Simulation summary

PBEsol predicts that the (10-10) surface of CaIn2Bi2 (P63/mmc) (8.0 Å film) has a work function Φ of 4.00 eV.
r2SCAN gives a (110) slab of Ca3PbH2 (Cmcm) (d_slab = 6.9 Å) a work function Φ of 2.97 eV.
HSE06 predicts that a (100) slab of VCr8 (I4/mmm) (d_slab = 12.7 Å) (remark: doubtful: a missing or small moment may come from starting with too little spin, or none) has a work function Φ of 4.14 eV.
HSE06 predicts that a (0001) slab of Pt2Cu (P63/mmc) (d_slab = 19.7 Å) has a work function Φ of 5.72 eV.
HSE06 gives a (11-20) slab of LaCrAs2 (R-3m) (d_slab = 8.0 Å) a work function Φ of 3.70 eV.
HSE06 predicts that the (100) surface of ScZn2Ga2 (I4/mmm) (7.8 Å film) has a work function Φ of 4.26 eV.
r2SCAN predicts that a (110) film of SrSc4Zn5 (about 7 Å thick (on the ordered crystal's own axes), with Na for the outermost Sr) has a work function Φ of 3.76 eV.
PBEsol gives the (100) surface of AuCu5 (Cmmm) (5.5 Å film) a work function Φ of 4.81 eV.
r2SCAN gives a (11-20) slab of La2FeSnO6 (R-3) (d_slab = 8.7 Å) (remark: not the ground state; doubtful: the cell's symmetry or starting geometry may have kept it from a lower structure) a work function Φ of 4.61 eV.
HSE06 gives a (100) slab of Sc4SiTe3 (I4/mmm) (d_slab = 5.7 Å) a work function Φ of 3.55 eV.
r2SCAN predicts that a (010) slab of Sc7Rh2Se2 (Imm2) (d_slab = 7.0 Å) has a work function Φ of 3.85 eV.
HSE06 gives a (110) slab of HfAs (Cmcm) (d_slab = 10.0 Å) a work function Φ of 4.43 eV.
HISS gives the (101) surface of Ta3WRu2 (P4/mmm) (12.0 Å film) a work function Φ of 4.38 eV.
r2SCAN gives the (010) surface of Sc6SiS5 (C2/m) (5.5 Å film) a work function Φ of 2.78 eV.
r2SCAN+SOC predicts that a (110) slab of NbRu2RhAl2 (P4mm) (d_slab = 4.3 Å) has a work function Φ of 4.59 eV.
HSE06 predicts that the (101) surface of Ti4CoBi2 (I4/mcm) (10.9 Å film) has a work function Φ of 3.77 eV.
HSE06 gives a (311) slab of L12 Fe3Ge (d_slab = 5.4 Å) a work function Φ of 4.30 eV.
r2SCAN predicts that a (010) slab of Ca3Ni2Ga3 (C2/m) (d_slab = 10.2 Å) has a work function Φ of 3.57 eV.
r2SCAN+SOC predicts that a (10-10) slab of MgLaPd2Ge2 (P-3m1) (d_slab = 7.5 Å) has a work function Φ of 4.51 eV.
PBEsol predicts that a (0001) slab of Sc4Pd2Al (R-3m) (d_slab = 7.3 Å) has a work function Φ of 2.73 eV.
vdW-DF3-opt1 gives the (010) surface of Hf2TiC2 (C2/m) (9.2 Å film) a work function Φ of 3.97 eV.
TM predicts that a (010) slab of ReFeP (Pnma) (d_slab = 5.6 Å) has a work function Φ of 4.95 eV.
rVV10 predicts that a (11-20) slab of Ti2Mo3 (R-3m) (d_slab = 13.2 Å) has a work function Φ of 4.79 eV.
BEEF-vdW predicts that a (110) slab of RuPdGa2 (Fm-3m) (d_slab = 4.3 Å) has a work function Φ of 4.77 eV.